Computed values

Q: What does rev-vdW-DF2 give for PPtS (Pbcn, #60)?
A: The net magnetic moment is 0.0 μB per atom.

Task: estimate the DFT-r2SCAN result for TiRuGe (P-62m).
Answer: net magnetic moment 0.0 μB per atom